Simulation summary

Formula & Symmetry & Functional & Remark & Formation energy referenced to the P4/mmm phases of Rb$_{5}$AgO$_{2}$S and Tl$_{5}$AgO$_{2}$S [meV atom⁻¹] \\
\hline
Rb$_{2}$Tl$_{3}$AgO$_{2}$S & Pmm2 & r2SCAN & doubtful: the cell and its end members may not have kept one structure & -8.858 \\